[DFT (r2SCAN)] Co₅Nb₄Sb₅ (I-4, No. 82), neutral antisite Sb on the Co sublattice (8-fold site), 28-atom cell, chemical potentials of the pure elements: defect formation energy = 6.57 eV
[r2SCAN-L] Cd₃SeTe₂ (P2, No. 3), neutral Te monovacancy (site 3 of 3), 24-atom cell, chemical potentials of the pure elements (remark: doubtful: it includes the strain energy of another functional's geometry): defect formation energy = 2.45 eV